Task: estimate the transition-state theory on optB88-vdW//r2SCAN+rVV10 (no better than guessing on published processes) result for the initial uptake of HfCl4 after the inhibitor isopropanol (100 Pa; a layer with a one-molecule gap in each cell wherever it stays) on bare W(110) vs. a-SiO2 (4.1 OH/nm²) (precursor pressure at the surface 10 Pa) (remark: r2SCAN+rVV10 missed its lab check on sticking probabilities; first steps on ideal surfaces, not a film's selectivity; one patch of a glass that a learned potential made; the slab has a lower form; this approach missed its lab check on selectivity; uptake on SiO2 is rough; uptake on W(110) is rough).
Answer: log10 of the uptake rate on W(110) over that on SiO2 (150 °C) 0.0, log10 of the uptake rate on W(110) over that on SiO2 (250 °C) 0.0 and log10 of the uptake rate on W(110) over that on SiO2 (350 °C) -0.3

Task: estimate the HSE06 on r2SCAN geometries result for an In atom (bonded to 6 O; 3.65 Å from the defect) at an O vacancy holding one H (charge +1; as H on metal; the missing O was bonded to 4 In; nearest metals In at 2.0 Å, In at 2.3 Å, In at 2.6 Å, In at 2.7 Å and Ga at 3.4 Å) in In-Ga-Zn oxide (amorphous, 10:1:1 metal atomic ratio) (remark: such values missed their lab check, which had only other elements; a learned potential made the glass; the sign means little, as η is near 1).
Answer: quadrupole coupling C_Q of ¹¹⁵In -267 MHz

Q: What does r²SCAN give for the fcc Cu(111) / 2.7 O atoms per nm² / hcp Ru(0001) junction (listed from the bottom up, matched at 13:12 surface cells, strained by up to 1.4%, each crystal's close-packed rows turned from the last one's by 16°) (remark: this method missed its lab check; an idealized interface; a lower structure may exist)?
A: The work of separation (at the weakest cut) is 2.53 J/m².

Task: estimate the transition-state theory on ωB97M-V//r2SCAN+rVV10 result for the etch step (*O)2SiF2 + HF(g) + H2O(g) → (*O)SiF3 + *OH + H2O(g) (HF breaking the Si-O back bond, with H2O as the proton's relay; once the site has reacted with 1 HF) on alpha-cristobalite SiO2 (101) surface bearing 4.9 F per square nanometre (1.63 nm^2 surface supercell) (remark: r2SCAN+rVV10 missed its lab check on barriers).
Answer: log10 of the rate constant of crossing the barrier in s⁻¹ (from the adsorbed state, 25 °C) -1.5, log10 of the rate constant of crossing the barrier in s⁻¹ (from the adsorbed state, 250 °C) 3.6 and log10 of the rate constant of crossing the barrier in s⁻¹ (from the adsorbed state, 600 °C) 6.2

Q: What does ωB97M-V//ωB97X-D3(BJ) give for the gas-phase dissociation TeMe(NCO)⁻ → TeMe⁻ + NCO (remark: not checked against measurements)?
A: The dissociation energy at 0 K is 2.30 eV.

Task: estimate the RPBE result for Ni at the coincidence interface of Cu(111) with β-Si3N4(0001) (one solute atom per 0.50 nm², matched at 9:1 surface cells, rotated by 0°, Si3N4 strained by -0.3% and -0.3%) (remark: not checked against measurements; an idealized interface, with no sites tried inside the Si3N4).
Answer: segregation energy from a substitutional site in bulk Cu (negative if bound) (most stable site) -0.22 eV

Q: What does PW6B95-D3(BJ)//ωB97X-D3(BJ) give for the product complex of the gas-phase ligand exchange Ru(Me-amd)2(CO)2 + Si2H6 → RuH(Me-amd)(CO)2 + CH3NC(CH3)N(CH3)SiH2SiH3 (singlet; Me-amd: N,N'-dimethylacetamidinate) (remark: not checked against measurements)?
A: The enthalpy at 298 K relative to the separated reactants is -70.0 kJ/mol.

Q: What does ωB97M-V//r2SCAN+rVV10 give for the reaction Hf* + F* + SiBr4(g) → HfBr* + SiFBr3(g) at a top Hf atom (originally bonded to 5 F and 1 O) on amorphous HfO2 with 6.7 F per nm² (1.19 nm² cell) (remark: not checked against measurements; one patch of a glass that a learned potential made; the surface is metastable, as it has a lower form)?
A: The reaction energy of the ligand's uptake is -0.43 eV.